At the DFT (r2SCAN) level, Ba1 O8 P2 Sr2 [R-3m] shows a mean Bader charge on barium atoms of 1.65 e, a mean Bader charge on strontium atoms of 1.68 e, a mean Bader charge on phosphorus atoms of 3.85 e and a mean Bader charge on oxygen atoms of -1.59 e.

At the DFT (r2SCAN) level, Eu2 Li6 P5 [I4/mmm] shows a mean Bader charge on lithium atoms of 0.85 e, a mean Bader charge on europium atoms of 1.44 e and a mean Bader charge on phosphorus atoms of -1.60 e.